DFT results

formula  symmetry  system  functional  remark  result  experiment
Mn₂CoNi  P4/mmm, no. 123  -  DFT (PBEsol)  -  lowest optical phonon at the zone centre (negative if imaginary) 198.7 cm⁻¹  -
ordered Hg₀.₅Zn₀.₅S  P3m1, no. 156  (112̄0) surface plane, film thickness 5.9 Å  HSE06@PBE  -  ionization energy 6.65 eV  -
CdI2-type HfSe₂  -  two-dimensional crystal, 2L  PBE+D3(BJ)  -  ionization energy 5.44 eV  -
In2AlP2As  Imm2  (010) surface, 12.4 Å film  PET-OMat-S (machine-learned potential)  -  surface energy 0.60 J/m²  -
hexagonal close-packed Al  -  (101̄0) surface plane, film thickness 9.8 Å  DFT (PBEsol)  -  mean distance to the nearest neighbour 2.808 Å; distance between the film's outermost nuclei 8.017 Å; shortest distance between two atoms 2.801 Å  -
NbWMo₂S₈  Pmm2, no. 25  -  PBE+D3(BJ)  -  energy of mixing from WMoS4 and NbMoS4 in the Pmma structure 1.332 meV/atom  -
ordered W₀.₅Mo₀.₅Se₂  Pmma, no. 51  two-dimensional crystal, 1L  r2SCAN+D3(BJ)  -  cleavage energy 0.45 J/m²  -
WAl₁₂  Im3̄, no. 204  (001) surface plane, film thickness 7.5 Å  DFT (PBE)  -  density of states within about 0.2 eV of the Fermi level 0.394 states/eV per atom  -
Ag3In  C2/m  (100) surface, 15.1 Å film  DFT (PBE)  -  computed band gap 0.00 eV  -
AlSb  F4̄3m, no. 216  -  PBE+D3  -  computed band gap 1.27 eV  band gap 1.6 eV (300 K)
rhombohedral Bi  R-3m  (11-20) surface, 11.5 Å film  DFT-LDA  doubtful  density of states within about 0.2 eV of the Fermi level 0.130 states/eV per atom  -
hexagonal close-packed Pd  -  (0001) surface plane, film thickness 11.4 Å  r2SCAN meta-GGA  -  density of states within about 0.2 eV of the Fermi level 2.087 states/eV per atom  -